vdW-DF2 gives Au8Sn (I4/mmm, #139) a cell volume per atom of 21.6 Å³/atom.
SG4 gives a Nb-for-Ti substitution (10-fold site) in NiPtSi2Ti2 (R3m, #160) (1 in every 8 substituted) a theoretical largest gap near EF of 0.827 eV and a theoretical energy gap between occupied and unoccupied states of 0.000 eV.
r2SCAN gives a (110)-oriented surface of InLaMgSr (F-43m, #216) (slab thickness = 5.6 Å) a ⟨dNN⟩ of 3.261 angstrom, a film thickness measured between the outermost atomic centers of 3.888 angstrom and a min. internuclear distance of 3.123 angstrom.
HSE06 gives a H-for-N substitution (site 1 of 3) in HfN3Nb2 (P-6m2, #187) (1 in every 24 substituted) a density of electronic states g(E) within roughly 0.4 eV on either side of the Fermi level of 0.225 states/eV per atom.